Simulation summary

According to PBEsol+DMFT, the Pt$_{\mathrm{Ir}}$ defect in cubic TiFeIrIn [F-43m] (on 1 of 8 sublattice sites) has a highest long-lived on-site d-electron moment in the paramagnetic (PM) phase of 0.532 μ_B and a largest instantaneous d-electron local moment of 1.810 μ_B.

According to PBEsol+DMFT, cubic Sc$_2$Mn$_2$O$_7$ [Fd-3m] has a highest long-lived on-site d-electron moment in the paramagnetic (PM) phase of 2.968 μ_B and a largest instantaneous d-electron local moment of 3.170 μ_B.

According to PBEsol+DMFT, orthorhombic Cr$_3$Pt$_3$Au$_2$ [Cmmm] (remark: not the ground state) has a highest long-lived on-site d-electron moment in the paramagnetic (PM) phase of 4.112 μ_B and a largest instantaneous d-electron local moment of 4.233 μ_B.

At the PBEsol+DMFT level, a (100)-oriented film of Ta$_4$Co$_5$ (~12 Å slab cut parallel to {110} of the cubic parent structure, with Ru occupying the outermost Co sites) shows a highest long-lived on-site d-electron moment in the paramagnetic (PM) phase of 0.415 μ_B, a largest instantaneous d-electron local moment of 1.529 μ_B and a mass enhancement m*/m of 1.298.